* ordered Cd0.75Zn0.25S0.25Te0.75 in #160: PBEsol lowest Γ-point phonon frequency excluding acoustic modes (imaginary reported as negative) 24.41 cm⁻¹
* Au1 La1 Si1 in #194, substitutional copper impurity at the gold site, 25% Cu substitution: PBEsol DOS near EF (about ±0.4 eV) 0.601 states/eV per atom
* Pt6 Zn5 Zr1 in #12, neutral vacancy on the zinc sublattice (site 3 of 3), 36-atom simulation cell, with respect to the elemental phases: PBEsol (remark: doubtful) defect formation energy 1.6 eV
* Hg3Zn12S3As2Se10 in Cm, far pair: MS-B86bl calculated width of the largest electronic gap close to EF 0.723 eV, calculated E_gap (HOMO-LUMO) 0.000 eV
* P1 Ru1 Sr1 Zn1 in #129, neutral vacancy on the ruthenium sublattice, 32-atom simulation cell, with respect to the elemental phases: HSE06 (remark: doubtful: it includes the strain energy of another functional's geometry) defect formation energy 2.6 eV
* Ni1 Rh5(110) slab in #123, 3.8 Å thick: HSE06 DOS near EF (about ±0.2 eV) 1.426 states/eV per atom
* Al2 Ga1 P1 Sb2(100) slab in #44, 10.5 Å thick: N12-SX calculated VBM–CBM gap 1.3 eV
* hexagonal MgB2, substitutional germanium impurity at the magnesium site, on 1 of 8 sublattice sites: HSE12s DOS near EF (about ±0.4 eV) 0.172 states/eV per atom
* S1 Se1 Zr1 in #156, substitutional nitrogen impurity at the selenium site (site 5 of 5), on 1 of 15 sublattice sites: LDA (remark: doubtful: it includes the strain energy of another functional's geometry) substitution energy 0.3 eV
* Ti4Ag5Au in Amm2: PBEsol DOS near EF (about ±0.4 eV) 0.981 states/eV per atom, electron spin polarization in an energy window around EF 7.19 %, largest on-site spin moment 0.468 μB
* F1 O4 P1 V1 in #15: r2SCAN lattice constant a 7.171 angstrom, b-axis lattice constant 7.166 angstrom, unit-cell edge length c 7.148 angstrom
* Cr1 P4 Si4 in #1, substitutional selenium impurity at the phosphorus site (site 1 of 4), on 1 of 16 sublattice sites: PBEsol+DMFT maximum long-time d-shell magnetic moment in the paramagnetic phase 2.157 μB, largest instantaneous d-shell magnetic moment 2.681 μB
* As1 Ga1 Ra1(11-20) slab in #156, 8.7 Å thick: HSE06 calculated VBM–CBM gap 0.6 eV
* La1 P2 Pd4 in #136, substitutional tellurium impurity at the phosphorus site, on 1 of 8 sublattice sites: HSE06 substitution energy 0.5 eV
* Sb5 Sc1 Y4, (100)-oriented film, approximately 14 Å thick, {310} in cubic notation, with lanthanum replacing the outermost yttrium: HSE06 calculated VBM–CBM gap 0.0 eV
* Cl6 Li2 Os1 in #148, 2D form, number of layers: 2: r2SCAN+rVV10 magnetic moment per atom 0.2 μ_B/atom
* Co7 Cu1 Ni2 in #156: LDA (VWN) DOS near EF (about ±0.4 eV) 1.018 states/eV per atom, electron spin polarization in an energy window around EF -50.47 %, largest on-site spin moment 1.610 μB
* Pt1 V2(101) slab in #139, 12.9 Å thick: AM05 (remark: doubtful: it includes the strain energy of another functional's geometry) E_surf 2.9 J/m2
* Ge4 Hf2 Mn3 in #69: PBEsol E_form -0.5 eV per atom
* LuIr3B2 in P6/mmm, Sr substituting for Lu, 1 in 6: PBEsol DOS near EF (about ±0.4 eV) 0.331 states/eV per atom
* Pd1 Rh4 Ta5(101) slab in #123, 5.6 Å thick: r2SCAN+SOC (remark: doubtful) DOS near EF (about ±0.2 eV) 0.941 states/eV per atom
* Ti2FeIr2CuAl2 in P-4m2, neutral Ti vacancy, 32-atom cell: HSE12 DOS near EF (about ±0.4 eV) 0.216 states/eV per atom
* H4CdCN2OCl2 in #2, substitutional tellurium impurity at the chlorine site (2-fold site), on 1 of 8 sublattice sites: r2SCAN+D3(BJ) total spin magnetic moment of the cell 1 μB, largest on-site spin moment 0.392 μB
* PbSnSe2 in P-1, Bi substituting for Se (next to 2 Pb and 4 Sn), 1 in 12: HSE06 (remark: doubtful: it includes the strain energy of another functional's geometry) substitution energy 1.6 eV